Calculated properties

According to PBEsol, BeAu₂SiTe₄ (I-4) has an elastic constant C33 of 76.30 GPa, an elastic constant C44 of 32.08 GPa, a Poisson's ratio (Hill average) of 0.322, a longitudinal speed of sound in a polycrystal of 3.579 km/s, a transverse speed of sound in a polycrystal of 1.833 km/s and an elastic Debye temperature of 204.2 K.